Simulation summary

## GaNb4S9 (P3m1)
r²SCAN+rVV10 results
volumetric mass density: 3.34 g/cm³
cohesive energy: 5.12 eV atom⁻¹
density of states at the Fermi level: 0.523 per eV per atom

## Hf7N (P63/mmc)
r²SCAN results
volumetric mass density: 13.26 g/cm³
ΔE vs. competing phases: 45 meV per atom
cohesive energy: 6.65 eV atom⁻¹
density of states at the Fermi level: 0.72 per eV per atom

## Os3Ge3As4 (R-3m), spin-restricted
r²SCAN+rVV10 results
volumetric mass density: 10.86 g/cm³
cohesive energy: 5.05 eV atom⁻¹
density of states at the Fermi level: 0.264 per eV per atom

## Na3Al(HPO4)(PO4)(OH) (C2/m)
r²SCAN results
volumetric mass density: 2.70 g/cm³
ΔE vs. competing phases: -13 meV per atom
cohesive energy: 4.94 eV atom⁻¹

## Al2Ru2Ca2B (I4/mmm)
r²SCAN results
volumetric mass density: 4.24 g/cm³
ΔE vs. competing phases: 16 meV per atom
cohesive energy: 4.79 eV atom⁻¹
density of states at the Fermi level: 0.45 per eV per atom

## Au3CuTa8 (P4/mmm)
r²SCAN results
volumetric mass density: 16.68 g/cm³
ΔE vs. competing phases: 221 meV per atom
cohesive energy: 6.38 eV atom⁻¹
density of states at the Fermi level: 1.06 per eV per atom

## MgSrSbI (P3m1)
r²SCAN results
volumetric mass density: 4.06 g/cm³
ΔE vs. competing phases: 83 meV per atom
cohesive energy: 3.07 eV atom⁻¹

## YAl15N16 (P-42m)
r²SCAN results
volumetric mass density: 3.44 g/cm³
ΔE vs. competing phases: 96 meV per atom
cohesive energy: 5.76 eV atom⁻¹

## WTa11TiSi3B14 (Pmmn)
PBEsol results
volumetric mass density: 12.50 g/cm³
ΔE vs. competing phases: 25 meV per atom
density of states at the Fermi level: 0.22 per eV per atom

## SrSb3S3Br5 (P1)
r²SCAN+rVV10 results
volumetric mass density: 4.63 g/cm³
ΔE vs. competing phases: 62 meV per atom
cohesive energy: 3.16 eV atom⁻¹

## ThGe (I41md)
r²SCAN results
volumetric mass density: 8.89 g/cm³
ΔE vs. competing phases: 383 meV per atom
cohesive energy: 5.44 eV atom⁻¹
density of states at the Fermi level: 0.24 per eV per atom
observed: ThGe (NaCl type, Fm-3m): density = 9.17 g/cm³ (X-ray)

## NiHoGe3 (Cmmm)
r²SCAN results
volumetric mass density: 8.32 g/cm³
ΔE vs. competing phases: -14 meV per atom
density of states at the Fermi level: 0.25 per eV per atom

## BeCo2Y2Si (C2/m)
r²SCAN results
volumetric mass density: 5.89 g/cm³
ΔE vs. competing phases: 177 meV per atom
cohesive energy: 4.64 eV atom⁻¹
density of states at the Fermi level: 0.54 per eV per atom

## Ti3MgO6 (R3)
r²SCAN results
volumetric mass density: 4.26 g/cm³
ΔE vs. competing phases: 16 meV per atom
cohesive energy: 6.47 eV atom⁻¹

## ScYN2 (Pna21)
r²SCAN results
volumetric mass density: 4.40 g/cm³
ΔE vs. competing phases: 155 meV per atom
cohesive energy: 6.35 eV atom⁻¹

## HfRbAsS (P21/c)
r²SCAN results
volumetric mass density: 5.99 g/cm³
ΔE vs. competing phases: 28 meV per atom
cohesive energy: 4.56 eV atom⁻¹

## RhSc3S6 (Fdd2)
r²SCAN+rVV10 results
volumetric mass density: 3.58 g/cm³
ΔE vs. competing phases: 63 meV per atom
cohesive energy: 5.45 eV atom⁻¹

## Pt4IrCo4 (Cmcm)
r²SCAN results
volumetric mass density: 16.47 g/cm³
ΔE vs. competing phases: 67 meV per atom
cohesive energy: 5.47 eV atom⁻¹
density of states at the Fermi level: 0.66 per eV per atom

## Mn13Ge2I24 (P-31c)
r²SCAN+U+rVV10 results
volumetric mass density: 4.96 g/cm³
ΔE vs. competing phases: 99 meV per atom

## LiMg2Hf9N12 (P-3m1)
r²SCAN results
volumetric mass density: 11.30 g/cm³
ΔE vs. competing phases: -8 meV per atom
cohesive energy: 6.82 eV atom⁻¹
density of states at the Fermi level: 0.13 per eV per atom

## Mo2AgCaO8 (P21)
r²SCAN+U results
volumetric mass density: 5.02 g/cm³
ΔE vs. competing phases: 44 meV per atom

## Pt2PdBa (R-3m)
PBEsol results
volumetric mass density: 13.42 g/cm³
ΔE vs. competing phases: -1 meV per atom
density of states at the Fermi level: 0.64 per eV per atom

## ScNbO4 (scandium orthoniobate) (I-4m2)
r²SCAN results
volumetric mass density: 4.25 g/cm³
ΔE vs. competing phases: 42 meV per atom
cohesive energy: 6.94 eV atom⁻¹

## TaIr4Si (P21/m)
r²SCAN results
volumetric mass density: 18.59 g/cm³
ΔE vs. competing phases: 101 meV per atom
cohesive energy: 7.50 eV atom⁻¹
density of states at the Fermi level: 0.37 per eV per atom